Simulation summary

Ru(C2H5)Cp(CO)2 adsorbed on Ru(0001) precovered with 5.0 C2H5 per nm², 1.59 nm² cell; rev-vdW-DF2 (remark: this method missed its lab check on clean surfaces; the layer rearranges into a higher form than its reference, and a lower one may exist; the search may have missed a lower arrangement of the layer; it binds differently on the clean surface); weakening of adsorption relative to the clean surface (positive if weaker) 1.68 eV